formula & space group & theory & remark & result \\
\hline
LaZrN2 & R-3m & PBEsol & - & softest optical mode frequency at q = 0 (negative if unstable) 123.4 cm^-1; phonon-limited basal-plane resistivity at 300 K 15.57 micro-ohm cm; e-ph resistivity at 300 K (I ∥ c) 17.02 micro-ohm cm; electron-phonon mass enhancement parameter λ 0.452; average distance an electron travels between collisions at 300 K 8.396 nm \\
Mo-Nb-Ru compound MoNb$_2$Ru$_3$ & P4/mmm & PET-OMat-S (machine-learned potential) & - & softest optical mode frequency at q = 0 (negative if unstable) 54.87 cm^-1 \\
BaGe$_3$Si & I4mm & PET-MAD-S 1.6 (machine-learned potential) & doubtful: it relaxed to a cell whose proportions differ from the given one's by over 8% & softest optical mode frequency at q = 0 (negative if unstable) 79.23 cm^-1 \\
CoB$_2$O$_4$ & C2/c & PET-OMat-S (machine-learned potential) & not the ground state & softest optical mode frequency at q = 0 (negative if unstable) 154.7 cm^-1 \\